Simulation summary

Task: estimate the harmonic transition-state theory on r2SCAN+rVV10//rev-vdW-DF2 result for the reaction of Ti(N(CH₃)₂)2Cl₂* with AlI₂* to give Ti(N(CH₃)₂)2Cl* and AlClI₂* on Al-terminated γ-TiAl(110) (remark: the same calculation in rev-vdW-DF2 missed its lab check on barriers; a lower minimum lies just before the saddle; the slab's lower magnetic state isn't used).
Answer: log10 of the forward rate coefficient in s⁻¹ per surface site at 200 °C, for unit coverages of the reactants 8.1, log10 of the forward rate coefficient in s⁻¹ per surface site at 300 °C, for unit coverages of the reactants 9.0 and log10 of the forward rate coefficient in s⁻¹ per surface site at 400 °C, for unit coverages of the reactants 9.6

Q: What does r2SCAN ΔSCF on r2SCAN+rVV10 geometries give for a Si atom (in C3H9Si; bonded to 3 C, and to N of the surface) of the adsorbed product of the step SiMe3(NMe2) → SiMe3* + NMe2* on adsorbate-free β-Si₃N₄(0001) (coverage = 0.67/nm2) (remark: not checked against measurements; the surface is metastable, as it has a lower form; the product may have lower forms)?
A: The chemical shift of the silicon 2p3/2 binding energy relative to Si with one N and 3 C neighbours in N,N-dimethyltrimethylsilylamine vapour is 0.80 eV, the initial-state part of the Si 2p3/2 shift (relative to Si bonded to N and 3 C in gaseous SiMe3(NMe2)) is 2.10 eV and the final-state (screening) part of the Si 2p3/2 shift (relative to Si bonded to N and 3 C in gaseous SiMe3(NMe2)) is -1.30 eV.

Q: What does DD-PBE0 on HSE06 geometries give for a Si substitutional on Hf in monoclinic HfO₂ (charge -1, spin 1/2, about C1 symmetry, nucleus: O with 1 Si at 1.67 Å and 2 Hf at 2.11 to 2.19 Å, 1.67 Å from the atom with the most spin)?
A: The a_iso(¹⁷O) is -63.4 MHz, the ¹⁷O anisotropic HFCC A_aniso (A∥ = A_iso + 2A_aniso) is -8.65 MHz, the quadrupolar coupling constant χ of oxygen-17 is -3.33 MHz and the Voronoi spin population of the atom is 0.053 electrons.

Q: What does optB88-vdW//rev-vdW-DF2 give for cyclo-[C(CCH₃)CHCHCHCH] on Si-terminated CoSi₂(111) (remark: the same calculation in rev-vdW-DF2 missed its lab check)?
A: The formation energy relative to CH₄(g) and H₂(g) is 7.42 eV.

Task: estimate the ωB97X-D3(BJ) result for gaseous GeCl3(NMe2)⁻ (doublet, anion of: trichloro(dimethylamino)germane).
Answer: highest Hirshfeld atomic spin density on any Cl atom 0.22 and Hirshfeld spin on the dimethylamide ligand 0.07

Q: What does optB88-vdW//rev-vdW-DF2 give for the reaction Ru(acac)2(CO)2(g) + 8 O2(g) → Ru(s) + 10 CO2(g) + 2 CO(g) + 7 H2(g) (acac: acetylacetonate) (remark: this method missed its lab check, putting depositions too far uphill)?
A: The ZPE-uncorrected reaction energy (electronic energies only) is -27.96 eV, the reaction Gibbs energy at 200 °C with all gaseous species at partial pressures of 1 bar is -35.20 eV, the reaction Gibbs energy at 300 °C with all gaseous species at partial pressures of 1 bar is -36.44 eV and the reaction Gibbs energy at 400 °C with all gaseous species at partial pressures of 1 bar is -37.69 eV.

Task: estimate the ωB97M-V/SMD//B3LYP-D4 with 12 explicit outer waters result for the aqueous equilibrium [Ga(H2O)6]³⁺ + Br⁻ ⇌ [GaBr(H2O)5]²⁺ + H2O (remark: this method missed its lab check; the method's mean absolute error on like measurements is 1.8 log units).
Answer: log stability constant (log₁₀ K) at 25 °C -2.6 and standard Gibbs energy of reaction (ΔrG°) at 25 °C 14.9 kJ mol⁻¹

Q: What does r²SCAN give for an O atom (bonded to 1 In, 1 Ga and 1 Zn; 2.61 Å from the defect) at an O vacancy holding one H (charge +1; as H on metal; the missing O was bonded to 1 In, 1 Ga and 1 Zn; nearest metals Ga at 1.8 Å, Zn at 1.9 Å, In at 2.2 Å, Zn at 3.2 Å and Ga at 3.2 Å) in amorphous InGaZnO₄ cooled from the melt at 270 K/ps (remark: such values missed their lab check; a learned potential made the glass)?
A: The ¹⁷O C_Q is 5.40 MHz and the electric-field-gradient (EFG) asymmetry η is 0.05.

Q: What does ωB97M-V//ωB97X-D3(BJ) give for the gas-phase dissociative electron attachment e⁻ + SeCl(OiPr) → Se(OiPr) + Cl⁻ (remark: not checked against measurements)?
A: The minimum energy thermochemically required for the reaction at 0 K is -0.96 eV.

Q: What does transition-state theory on optB88-vdW//r2SCAN+rVV10 give for tetrakis(ethylmethylamido)hafnium adsorbed on a full inhibitor layer of butanethiol (bound by BuSH → C4H9* + S* + ½ H2; 2.7 per nm²), less one molecule per cell, on clean W(110) surface (lateral cell area 1.48 nm², under 10 Pa of gas) (remark: not checked against measurements; with estimated vibrations)?
A: The common logarithm of the fraction of sites occupied by the intact molecule at equilibrium at 250 °C, disregarding reactions is -3.9.

Task: estimate the HSE06-D3(BJ)//r2SCAN+rVV10 result for tricarbonyl(2,3-dimethylbutadiene)ruthenium adsorbed on a full inhibitor layer of trimethoxy(propyl)silane (bound by Si(nPr)(OMe)3 + H* → SiC5H13O2* + CH4O; 2.8 per nm²) on amorphous SiO₂ with 4.1 OH/nm² (1.45 nm² surface unit cell) (remark: not checked against measurements; one patch of a glass that a learned potential made; the slab has a lower form).
Answer: molecular adsorption energy (negative if bound) -0.61 eV

Q: What does r²SCAN give for an O atom (bonded to 2 In and 2 Ga; to 2 In and 1 Ga without the defect; 3.99 Å from the defect) at interstitial H (charge -1; as a hydroxyl; nearest metals Ga at 2.5 Å, In at 2.6 Å, Ga at 2.7 Å, In at 2.7 Å and In at 3.5 Å) in amorphous In-Ga oxide (In:Ga = 1:2) (remark: such values missed their lab check; a learned potential made the glass; metals trap two of the electrons, and in HSE06 such forms are almost never as stable as charge +1; includes a lasting rearrangement of the glass)?
A: The ¹⁷O C_Q is 2.53 MHz and the electric-field-gradient (EFG) asymmetry η is 0.22.